DFT results

Within r²SCAN+SOC, C12HNF10 in C2 is found to have a VB spin splitting of 0.00 meV and a magnitude of the conduction-band spin splitting of 0.00 meV.